Calculations on AlInMg$_{2}$ in P4/mmm, #123 with r2SCAN meta-GGA yield an absorption of a small sphere in water (400 to 700 nm) of 4.7 μm²/μm³ and an absorption of a small sphere in water (700 to 1350 nm) of 2.8 μm²/μm³.
Calculations on Ga$_{2}$In$_{5}$ in P$\bar{1}$, #2 with r2SCAN meta-GGA yield an absorption of a small sphere in water (400 to 700 nm) of 5.7 μm²/μm³ and an absorption of a small sphere in water (700 to 1350 nm) of 1.5 μm²/μm³.
Calculations on tungsten diboride in R$\bar{3}$m, #166 with r2SCAN meta-GGA yield an absorption of a small sphere in water (400 to 700 nm) of 15 μm²/μm³ and an absorption of a small sphere in water (700 to 1350 nm) of 6.3 μm²/μm³.
Calculations on Au$_{2}$La$_{3}$Pd in Cmmm, #65 with r2SCAN meta-GGA yield an absorption of a small sphere in water (400 to 700 nm) of 26 μm²/μm³ and an absorption of a small sphere in water (700 to 1350 nm) of 8.8 μm²/μm³.